{"formula": "Ti(HCl)(NH2)CpCl adsorbed on N/Ti-terminated TiN(100)", "xc": "rev-vdW-DF2", "remark": "close to its periodic image, so may depend on the cell's size; some starts fell apart, so it may be short-lived", "shortest bond from adsorbate Ti to surface N [Å]": 1.93, "shortest bond from adsorbate Ti to surface Ti [Å]": 2.76, "shortest bond from adsorbate C to surface Ti [Å]": 2.44, "shortest bond from adsorbate Cl to surface Ti [Å]": 2.74, "shortest bond from adsorbate N to surface Ti [Å]": 2.22, "longest C-C bond length within the adsorbate [Å]": 1.47}